According to PBEsol at r²SCAN's lattice, a P_Si center in tetragonal hafnium silicate (I41/amd, No. 141) (charge state -1, Cs symmetry) has a ⟨d(P–O)⟩ over 3 O neighbors of the defect P of 1.593 angstrom.